First-principles data

| Formula | Symmetry | System | Functional | Remark | Result |
|---|---|---|---|---|---|
| gaseous CaH | - | name: calcium monohydride | ωB97M-V without VV10//ωB97X-D3(BJ) | - | permanent dipole moment (PDM) 2.69 D |
| pseudomorphic Rh on clean Ti-terminated TiN(111) | - | - | DFT-PBEsol | the same calculation in r2SCAN+rVV10 missed its lab check on wetting; the slab's magnetism may be an artefact | energy cost per film atom of growing monolayer 1 from strain-free bulk metal (negative when wetting is favoured) -0.80 eV; formation energy per atom of monolayer 2 relative to the unstrained bulk metal 0.97 eV; formation energy per atom of monolayer 3 relative to the unstrained bulk metal 0.33 eV; change in surface energy on adding the first monolayer, relative to the bulk metal -1.66 J m⁻²; first-layer binding energy per atom with respect to isolated gas-phase atoms (positive if bound) 7.47 eV |
| hydroxylated monoclinic HfO2(-111), with 2.3 terminal OH and 2.3 bridging OH per nm² | - | band of the Hf-O stretch of OH bonded to Hf (one mode per cell) at the reacting site after the step O-H* + HfI4 → O-HfI3* + HI, 1.3 nm² cell | DFT-PBEsol | not checked against measurements; the product may have lower forms; rough, from few k-points | infrared band strength per cell, summed over the two in-plane axes 67 km/mol |
| tetragonal Ti3P | P4_2/n, no. 86 | - | rev-vdW-DF2 | - | closest P-Ti contact 2.475 Å; nearest-neighbor Ti-Ti distance 2.674 Å |
| isolated neutral Ne–Al diatomic system | - | lowest electronic state found, relative to the separate atoms | scalar-relativistic ωB97M-V | not checked against measurements | potential energy of interaction with the atoms 0.4 Å apart 634.2 eV; potential energy of interaction with the atoms 0.45 Å apart 466.3 eV; potential energy of interaction with the atoms 0.5 Å apart 354.6 eV; potential energy of interaction with the atoms 0.6 Å apart 225.9 eV; potential energy of interaction with the atoms 0.7 Å apart 149.0 eV; potential energy of interaction with the atoms 0.8 Å apart 88.41 eV |
| isolated Sb atom adsorbed on the clean α-Al2O3(0001) surface | - | unreacted with the surface | HSE06+D3(BJ)//r²SCAN+rVV10 | the same calculation in r2SCAN+rVV10 missed its lab check | energy gain on adsorption of an isolated atom, E(slab) + E(free atom) − E(adatom/slab) 1.18 eV |
| Td-NbIrTe4 | Pmn21 | r2SCAN structure, axes a < b < c | r²SCAN + Boltzmann transport with a constant relaxation time | this method missed its lab check on Hall coefficients for a constant mean free path; without dispersion, so weakly bound layers or chains may lie too far apart; its Fermi surface is small, so slight doping could change this greatly; so anisotropic that a polycrystal's value can lie far from the mean | 295 K ordinary Hall coeff. (low field, B along a, − for electrons, + for holes) 272 ×10⁻¹⁰ m³/C; ordinary Hall coefficient for B ∥ b and ω_cτ ≪ 1 at 295 K (R_H < 0 for electrons) 103 ×10⁻¹⁰ m³/C; low-field ordinary Hall coeff. (295 K, B ∥ c, n-type negative) -156 ×10⁻¹⁰ m³/C; ordinary R_H at 295 K (low-field limit, directional average, negative if electron-like) 72.9 ×10⁻¹⁰ m³/C |
| amorphous In-Ga-O with In:Ga = 1:1 | - | O atom (bonded to 2 In and 1 Ga; to 2 In and 2 Ga without the defect; 3.89 Å from the defect) at interstitial H (charge -1; as H on metal; nearest metals Ga at 1.8 Å, In at 2.0 Å, In at 2.7 Å, In at 3.1 Å and In at 3.4 Å) | HSE06 on r²SCAN geometries | such values missed their lab check; a learned potential made the glass; usually not the lowest form at this charge; includes a lasting rearrangement of the glass; the sign means little, as η is near 1 | C_Q (e²qQ/h) of ¹⁷O -3.83 MHz |
| bare Pt(111) | - | reaction HfCl4 → HfCl3* + Cl* at a full inhibitor layer of acetic acid (bound by AcOH → C2H3O2* + ½ H2; 7.2 per nm²), less one molecule per cell,, 1.67 nm² cell, gas at 10 Pa | transition-state theory on rev-vdW-DF2//r²SCAN+rVV10 | not checked against measurements; an inhibitor lifts off the surface, over an unknown barrier; includes a rearrangement of the surface; the inhibitors move aside, over an unknown barrier; the product can fall back, so it assumes a further step that takes 1 s; with estimated vibrations | log10(r_net / s⁻¹) per site at 150 °C, competing reactions neglected 1.8; log10(r_net / s⁻¹) per site at 250 °C, competing reactions neglected -0.9; log10(r_net / s⁻¹) per site at 350 °C, competing reactions neglected -2.7 |
| a Si dangling bond (backed by three C) near the interface of Al2O3 on 4H-SiC(0001) | - | 0.8 Å into the 4H-SiC from interface 1, the Si face, (0001), of 4H-SiC against Al2O3, total charge 0, reaction: Si• + HF → Si-F + H | HISS | one path at one site in one model; a route with other bond changes is lower; not checked against measurements | energy barrier from the initial state to the transition state 1.10 eV; reverse barrier 0.84 eV |
| an isolated pair of neutral S and Mn atoms | - | lowest electronic state found | scalar-relativistic r²SCAN | - | highest occupied molecular orbital (HOMO) energy at r = 0.5 Å -3.64 eV; highest occupied molecular orbital (HOMO) energy at r = 0.6 Å -4.81 eV; highest occupied molecular orbital (HOMO) energy at r = 0.7 Å -4.92 eV; highest occupied molecular orbital (HOMO) energy at r = 0.8 Å -5.20 eV; highest occupied molecular orbital (HOMO) energy at r = 0.9 Å -4.01 eV; highest occupied molecular orbital (HOMO) energy at r = 1 Å -4.39 eV |
| *CH3C(O)O → *CH2C(O)O + *H over Ni(111) | - | - | harmonic transition-state theory on rev-vdW-DF2 | this method missed its lab check on barriers | 200 °C forward rate constant, log10(k/s⁻¹) 0.8; 300 °C forward rate constant, log10(k/s⁻¹) 2.8; 400 °C forward rate constant, log10(k/s⁻¹) 4.2; base-10 logarithm of the per-site reverse rate constant in s⁻¹ at 300 °C and unit coverages 8.0 |
| gaseous Mo(iPr)Cl5⁺ | - | doublet, rearranged, cation of: pentachloro(isopropyl)molybdenum | ωB97X-D3(BJ) | - | distance between the closest pair of molybdenum and carbon atoms 3.734 Å; distance between the closest pair of molybdenum and chlorine atoms 2.172 Å |
| cubic germanium | Fd-3m, no. 227 | (111) cleavage with H occupying interstitial sites on the fracture plane, 14.31 H per nm² or 2 per primitive cell of the plane, neutral cell, cut between atomic planes 2.46 Å apart | DFT-r2SCAN | the guests by themselves already part the crystal | traction at a rigid opening displacement of 2.2 Å 0.25 GPa |
| gas-phase ion-pair formation e⁻ + MgEtCl → MgCl⁻ + C2H5⁺ + e⁻ | - | - | r²SCAN-D4//ωB97X-D3(BJ) | not checked against measurements | thermodynamic energy threshold E_thr at 0 K 9.00 eV |
| As dangling bond (backed by one Al, one Ga and one In) with added H near the interface of Al2O3 on As-terminated In0.5Ga0.5As(001) | - | 1.1 Å into the In0.5Ga0.5As from interface 1, the upper As-terminated (001) face of In0.5Ga0.5As against Al2O3 | DFT-r2SCAN | one site in one model; a lower structure may be missing; not checked against measurements | binding energy (positive if bound) relative to interstitial H 9.1 Å into the In0.5Ga0.5As (Fermi level at the VBM of In0.5Ga0.5As) 1.01 eV; binding energy (positive if bound) relative to interstitial H 9.1 Å into the In0.5Ga0.5As (Fermi level at mid-gap of In0.5Ga0.5As) 1.21 eV; binding energy (positive if bound) relative to interstitial H 9.1 Å into the In0.5Ga0.5As (Fermi level at the CBM of In0.5Ga0.5As) 1.40 eV |
| amorphous 1:1:2 indium-gallium-zinc oxide | - | H atom (neighbours In at 1.82 Å (which has 4 O), In at 1.87 Å (5 O), Zn at 2.20 Å (4 O); nearest O at 2.36 and 2.46 Å) at interstitial H (charge -1; as H on metal; nearest metals In at 1.8 Å, In at 1.9 Å, Zn at 2.2 Å, Zn at 2.9 Å and Zn at 3.2 Å) | HSE06 on r²SCAN geometries | such values missed their lab check, which had only other elements; a learned potential made the glass; usually not the lowest form at this charge; includes a lasting rearrangement of the glass | quadrupolar coupling C_Q(²H) 0.072 MHz; EFG asymmetry parameter η 0.37 |
| amorphous In-Zn-O with In:Zn = 1:3 | - | O atom (of a hydroxyl; neighbours Zn at 2.00 Å (which has 3 O), Zn at 2.02 Å (5 O), In at 2.16 Å (6 O); H at 1.010 Å; 1.01 Å from the defect) at interstitial H (charge -1; as a hydroxyl; nearest metals Zn at 2.3 Å, Zn at 2.4 Å, In at 2.7 Å, Zn at 2.7 Å and Zn at 2.8 Å) | DFT-r2SCAN | not checked against measurements; a learned potential made the glass; it may ionize in a larger cell; metals trap two of the electrons, and in HSE06 such forms are almost never as stable as charge +1; without the cell's charged background, about 0.2 eV higher per unit of positive charge; with the core hole its sign may differ | initial-state O 1s core-level binding energy shift relative to the O average in the defect-free film -0.07 eV; defect-induced initial-state shift in the O 1s binding energy of the same atom 0.46 eV |
| SiF2I2* on mixed Ru/Si-terminated RuSi(110) (CsCl structure) | - | - | rev-vdW-DF2 | this method missed its lab check on binding energies; an adsorbed state has a lower form, perhaps behind a barrier | G_ads (harmonic), 10 Pa, 200 °C 0.44 eV; G_ads (harmonic), 10 Pa, 300 °C 0.70 eV; G_ads (harmonic), 10 Pa, 400 °C 0.96 eV |
| amorphous Ta2O5 surface with an OH density of 4.7 nm⁻² | - | reaction Si(nPr)(OMe)3 → Si(nPr)(OMe)2* + OMe* (Si(nPr)(OMe)3 = trimethoxy(propyl)silane), 1.27 nm² cell | r²SCAN+rVV10 | this method missed its lab check on barriers; one patch of a glass that a learned potential made; the slab has a lower form | activation barrier from the adsorbed state 0.81 eV; E_TS relative to the separated reactants -0.81 eV |
| NiSi | Pnma | interstitial Cl, Cl takes a site of Si and pushes that atom out, under 1 bar each of HCl and H2, if no compound forms | RPBE on rescaled r²SCAN geometries | not checked against measurements; the small cell strains the interstitial, raising its energy | log10 of the equilibrium concentration of dissolved Cl in atoms per host atom at 100 °C -79.2; log10 of the equilibrium concentration of dissolved Cl in atoms per host atom at 400 °C -46.1; log10 of the equilibrium concentration of dissolved Cl in atoms per host atom at 800 °C -30.6 |
| aqueous-phase Si–N bond scission by HF + H3O⁺ in the SiCN model cluster Si(NH2)3-N(CH3)SiH3 | - | 3 further explicit waters, etchant at 1 mol/L, its parts already together, associative path | ωB97M-V/C-PCM//B3LYP-D4 | this method missed its lab check; the change with temperature is unreliable; probably overstates the barrier, as another protonated group would leave first; a lower path may exist; ωB97M-V's Si-N barriers are far below those from measured etch rates | log₁₀(k_TST/s⁻¹) per bond (80 °C, [preassociated etchant] = 1 M) 6.0 |
| reaction (Cp)* → CHCHCHCHCH* on N/Ti-terminated TiN(100) | - | - | r²SCAN+rVV10//rev-vdW-DF2 | the same calculation in rev-vdW-DF2 missed its lab check | E_a from the adsorbed reactant 2.42 eV |
| diamond cubic Si | Fd-3m | interstitial N, charge -1, C2 symmetry, atom: the defect's N, with 2 Si as neighbours | DFT-r2SCAN | - | ∠(Si–N–Si) 141 degrees |